DFT results

DFT-r2SCAN predicts that cubic intermetallic RhNiCuZn [F-43m, #216] has a unit-cell parameter a of 5.803 Å, a crystallographic density D_x of 9.874 g/cm³, a mean nearest-neighbour (NN) spacing of 2.513 Å and a closest atom–atom distance of 2.513 Å.